Al5C3N (P63/mmc) by r2SCAN => formation energy -0.49 eV/atom